Within r²SCAN, Fe3Pt5Ni2 [P2/m, #10] is found to have an average distance from Ni to its 12 nearest neighbors of 2.677 angstrom.

Within GGA-PBEsol, Y4Ni3PdAs4 [Pmm2, #25] is found to have an average distance from Ni to its 12 nearest neighbors of 3.058 angstrom.

Within r²SCAN, Co2Pt6Cu5Ni3 [C2, #5] is found to have an average distance from Ni to its 12 nearest neighbors of 2.619 angstrom and an average distance from Cu to its 12 nearest neighbors of 2.638 angstrom.

Within r²SCAN, Mo2WPt6Cu2Ni [Amm2, #38] is found to have an average distance from Ni to its 12 nearest neighbors of 2.689 angstrom.

Within GGA-PBEsol, Fe2Co5Ni2Pd3 [C2/m] is found to have an average distance from Ni to its 12 nearest neighbors of 2.529 angstrom and an average distance from Pd to its 12 nearest neighbors of 2.581 angstrom.

Within r²SCAN, PtCoNiCu3 [Cm, #8] is found to have an average distance from Ni to its 12 nearest neighbors of 2.559 angstrom and an average distance from Co to its 12 nearest neighbors of 2.562 angstrom.

Within r²SCAN, AgRh3NiPt4 [Fmm2, #42] is found to have an average distance from Ni to its 12 nearest neighbors of 2.713 angstrom.